Computed values

isolated B⁰–Ni⁰ atom pair, spin treatment: unrestricted, state: lowest found | scalar-relativistic LDA (remark: unlike r2SCAN's) | net number of unpaired spins (0.2 Å apart): 1 | net number of unpaired spins (0.25 Å apart): 1 | net number of unpaired spins (0.3 Å apart): 1 | net number of unpaired spins (0.35 Å apart): 1 | net number of unpaired spins (0.4 Å apart): 1 | net number of unpaired spins (0.45 Å apart): 1
elementary step CH3CH2C* + * → CH3CHC* + H* on Mo(321) | r2SCAN+rVV10//rev-vdW-DF2 (remark: the same calculation in rev-vdW-DF2 missed its lab check) | activation barrier from the adsorbed reactant: 0.25 eV
non-crystalline SiO2 with 4.1 surface OH groups per square nanometer, reaction CHO2* + H2 → HCOOH + H* at a full inhibitor layer of HCOOH (bound by HCOOH + OH* → CHO2* + H2O; 4.1 per nm²), in-plane cell area 1.45 nm², pressure of the gas 10 Pa | transition-state theory on optB88-vdW//r2SCAN+rVV10 (remark: r2SCAN+rVV10 missed its lab check on layers' densities and losses; one patch of a glass that a learned potential made; the slab has a lower form) | Arrhenius activation energy of the reaction from the adsorbed state (250 °C): 1.27 eV | log10 of the rate constant of the reaction from the adsorbed state in s⁻¹ (250 °C): -2.8 | log10 of the reverse rate constant in s⁻¹ (250 °C): 5.1 | Arrhenius activation energy of desorption of the gaseous product (250 °C): 0.46 eV | log10 of the rate constant of desorption of the gaseous product in s⁻¹ (250 °C): 11.2 | log10 of the reaction probability per collision (250 °C): -15.2
ionizing electron–Ge(OH)4 collision in the gas phase that yields the Ge(OH)3 cation, a neutral OH fragment and 2 free electrons | ωB97M-V//ωB97X-D3(BJ) (remark: not checked against measurements) | thermochemical threshold energy at 0 K: 12.11 eV
monolayer SnS in the SnS-type structure, biaxial strain ε = +2%, zero polar displacement, lattice fixed to that of the polar phase | DFT (LDA) (remark: not checked against measurements) | energy relative to the polar form: 9.97 meV per 4-atom cell
bare W(110), N atom (bonded to O, and to 3 W of the surface) of intact adsorbed NO, coverage 0.88 per nm² | r2SCAN ΔSCF on r2SCAN+rVV10 geometries (remark: its lab check passed, but had no case like this; at best metastable, as a reacted form is lower) | core-level N 1s binding energy (from the Fermi level, calibrated to one measured line): 398.22 eV
B4 zinc(II) oxide, nickel-for-zinc substitution, most favourable atomic arrangement for each defect charge | hybrid DFT (HSE06) (remark: not checked against measurements) | change in formation energy at a hydrostatic volume change of -1.5% (charge +1, Fermi level at the valence band top): 3 meV | change in formation energy at a hydrostatic volume change of +1.5% (charge +1, Fermi level at the valence band top): -3 meV | change in formation energy at -2% biaxial strain in the (001) plane (charge +1, Fermi level at the valence band top): 30 meV | change in formation energy at +2% biaxial strain in the (001) plane (charge +1, Fermi level at the valence band top): -33 meV | change in formation energy at -1% strain under uniaxial stress along [100] in the most favourable orientation (charge +1, Fermi level at the valence band top): 22 meV | change in formation energy at +1% strain under uniaxial stress along [100] in the most favourable orientation (charge +1, Fermi level at the valence band top): 12 meV
ligand substitution in water (C7H3NO4²⁻ + [In(H2O)6]³⁺ ⇌ [In(C7H3NO4)(H2O)4]⁺ + 2 H2O), ligand, in any protonation state: dipicolinate | LC-ωPBE-D3(BJ)/SMD//B3LYP-D4 with no outer waters (remark: the same calculation in ωB97M-V/SMD missed its lab check; the method's mean absolute error on like measurements is 8.8 log units) | log10 of the binding constant at 25 °C: 28.6
amorphous oxide with a metal composition of In:Ga:Zn = 3:2:1, In atom (bonded to 6 O; 3.07 Å from the defect) at an O vacancy holding two H (charge +2; as one H on metal and a hydroxyl; the missing O was bonded to 2 In, 1 Ga and 1 Zn; nearest metals Ga at 1.9 Å, Zn at 2.4 Å, In at 2.7 Å, In at 3.0 Å and In at 3.7 Å) | DFT (r2SCAN) (remark: such values missed their lab check, which had only other elements; a learned potential made the glass; the sign means little, as η is near 1) | quadrupole coupling C_Q of ¹¹⁵In: 295 MHz | field-gradient asymmetry η: 0.95
*BHN(C(CH3)(NCH3))(CH3) → *BN(C(CH3)(NCH3))(CH3) + *H over Rh(111) | r2SCAN+rVV10//rev-vdW-DF2 (remark: not checked against measurements; the slab's lower magnetic state isn't used) | reaction energy (each species adsorbed separately): -0.42 eV
gaseous AlMe2(SiMe3), name: dimethyl(trimethylsilyl)aluminium | binary-encounter-Bethe (BEB) theory on Hartree-Fock orbitals with an ωB97M-V threshold (remark: not checked against measurements) | peak total electron-impact ionization cross section: 21.6 Å² | electron energy at the peak of the ionization cross section: 68 eV
Ag substituting for Mo at the (112)[1-10] symmetric tilt grain boundary in C11b MoSi2, substituting on the most compressed Mo site, one solute atom per 0.82 nm² | DFT (r2SCAN) (remark: not checked against measurements) | segregation energy from a substitutional site in bulk MoSi2 (negative if bound): -0.68 eV
one Sn atom on free-standing graphene with a single C vacancy whose 3 rim atoms are replaced by N, at the transition state for passing through | r2SCAN+rVV10 | deformation energy of the sheet: 5.67 eV
reaction Pt(CH3)3(Cp)* + H* → Pt(CH3)3* + CpH* on Si-terminated PtSi(011) (axes b < a < c) | harmonic transition-state theory on r2SCAN+rVV10//rev-vdW-DF2 (remark: the same calculation in rev-vdW-DF2 missed its lab check on barriers; the path may rise further; a much lower path may exist; only an estimate, as no saddle converged) | log10 of the forward rate constant in s⁻¹ (200 °C, per site at unit coverages): -0.9 | log10 of the forward rate constant in s⁻¹ (300 °C, per site at unit coverages): 1.2 | log10 of the forward rate constant in s⁻¹ (400 °C, per site at unit coverages): 2.8 | log10 of the backward rate constant in s⁻¹ (300 °C, per site at unit coverages): -19.6
aqueous oxidation of the Si-Si bond of Si(SiH3)2(OH)-SiH3 (a cluster model of silicon) by H2O2 with F⁻, 3 further explicit waters, etchant at 1 mol/L, its parts already together, an alternative to the lowest path found, multistep oxidation | ωB97M-V/C-PCM//B3LYP-D4 (remark: this method missed its lab check) | Gibbs energy barrier at 25 °C (largest rise from the reactants or any minimum reached first): 73.4 kJ/mol
4H-silicon carbide, defect pair of an oxygen-for-carbon substitution and a silicon monovacancy, most favourable atomic arrangement for each defect charge | DFT (r2SCAN) (remark: not checked against measurements) | lowest principal value of the elastic dipole (positive if it expands the crystal) (charge 0): -4.9 eV | middle principal value of the elastic dipole (positive if it expands the crystal) (charge 0): -3.6 eV | highest principal value of the elastic dipole (positive if it expands the crystal) (charge 0): 5.7 eV
reaction Ir(EtCp)(chd)* → Ir(chd)* + (EtCp)* on Ir(111) precovered with 1.2 (EtCp) per nm², 1.61 nm² cell, chd: 1,3-cyclohexadiene | r2SCAN+rVV10//rev-vdW-DF2 (remark: the same calculation in rev-vdW-DF2 missed its lab check on clean surfaces' barriers; DFT didn't follow the whole path; the saddle is mainly another motion than the bond's breaking) | activation barrier from the adsorbed reactant: 0.64 eV
amorphous InGaZnO4 (cooled at 3 K/ps), O atom (bonded to 1 In, 2 Ga and 1 Zn; 2.80 Å from the defect) at an O vacancy (charge 0; the missing O was bonded to 3 In; nearest metals In at 1.7 Å, In at 2.1 Å, In at 2.4 Å, Ga at 2.9 Å and Ga at 3.5 Å) | LAK on r2SCAN geometries (remark: such values missed their lab check; a learned potential made the glass) | quadrupole coupling C_Q of ¹⁷O: 5.34 MHz
decomposition of adsorbed MoO2(NH)Br to adsorbed MoO2Br and NH over the Mo/N-terminated (001) surface of β-Mo2N | RPBE//rev-vdW-DF2 (remark: the program warned about an electronic state) | activation barrier from the adsorbed reactant: 1.06 eV
Ni3Al (Pm-3m), Cl trapped at a vacancy of Ni, Cl next to 4 Ni and 4 Al | DFT (r2SCAN) (remark: not checked against measurements; run without spin, though r2SCAN would give the crystal moments; the small cell strains the interstitial, raising its energy) | binding energy of interstitial Cl to the vacancy (positive if they attract, without zero-point energy): 3.55 eV | binding energy of interstitial Cl to the vacancy (positive if they attract, with zero-point energy): 3.58 eV
B3 aluminum arsenide, sulfur-for-arsenic substitution, charge state +1, free-carrier scattering neglected, defect concentration 1 × 10²⁰ cm⁻³ | r2SCAN + T-matrix and Boltzmann transport (remark: this method missed its lab check on dopants that give free carriers) | mean phonon-defect scattering rate from the mass change alone (0.5 THz): 0.0050 ns⁻¹ | mean phonon-defect scattering rate from the mass change alone (1 THz): 0.084 ns⁻¹ | mean phonon-defect scattering rate from the mass change alone (1.5 THz): 0.46 ns⁻¹ | mean phonon-defect scattering rate from the mass change alone (2 THz): 1.7 ns⁻¹ | mean phonon-defect scattering rate from the mass change alone (3 THz): 14 ns⁻¹ | mean phonon-defect scattering rate from the mass change alone (4 THz): 39 ns⁻¹
amorphous In-Ga-Zn oxide (In:Ga:Zn = 1:3:2), Ga atom (neighbours O at 1.86, 1.86, 1.89 and 1.98 Å; nearest metal Ga at 2.98 Å; 2.1 Å from the defect) at an O vacancy (charge +1; the missing O was bonded to 1 In and 2 Ga; nearest metals In at 2.1 Å, Ga at 2.1 Å, Ga at 2.8 Å, Ga at 3.2 Å and Ga at 3.3 Å) | DFT (r2SCAN) (remark: not checked against measurements; a learned potential made the glass; it may ionize in a larger cell; this method's Ga and In couplings were 30 to 70% too small in two measured radicals; the isotropic part lacks core polarization; this form is never the stable one in HSE06) | isotropic ⁶⁹Ga hyperfine coupling: 206 MHz | principal ⁶⁹Ga hyperfine value (smallest in size): 197 MHz | principal ⁶⁹Ga hyperfine value (middle in size): 198 MHz | principal ⁶⁹Ga hyperfine value (largest in size): 224 MHz
gas-phase reaction Al(N(CH3)2)2(CH3) → Al(N(CH3)2)2 + CH3 | RPBE//PBE0-D3(BJ) (remark: not checked against measurements) | reaction enthalpy at 298 K: 306.9 kJ/mol
bond scission in adsorbed CH2CHC yielding CHCHC* + H* on the Ni/Si termination of NiSi(010) (Miller indices for b < a < c) | r2SCAN+rVV10//rev-vdW-DF2 (remark: the same calculation in rev-vdW-DF2 missed its lab check) | activation barrier from the adsorbed reactant: 1.35 eV